First-principles data

r²SCAN+rVV10 run on α-cristobalite SiO2(101) with a single-silanol density of 4.9 nm⁻², reaction O-H* + Al(OMe)3 → O-Al(OMe)2* + MeOH (first ligand exchange), simulation cell of area 1.63 nm² finished: zero-point energy correction to the activation barrier from the adsorbed state = -0.12 eV, zero-point vibrational energy (ZPVE) correction to the transition state energy with respect to the isolated reactants = -0.09 eV, ΔZPE of adsorption prior to reaction = 0.03 eV, zero-point vibrational energy (ZPVE) correction to the energy of reaction, from separated reactants to separated products = 0.00 eV
r²SCAN+rVV10 run on Ge(110), with one H on each top Ge atom, etch step (*Ge)(*GeH)GeBr2 + HBr(g) → (*Ge)GeBr3 + *GeH2 (HBr breaking the Ge-Ge chain bond; once the site has reacted with 1 HBr), 1.36 nm² cell (remark: other bonds change too) finished: ZPE correction to the activation energy from the adsorbed state = -0.08 eV, zero-point correction to the barrier measured from the separated reactants = -0.04 eV, vibrational zero-point correction to the product energy with respect to the infinitely separated reactants = 0.04 eV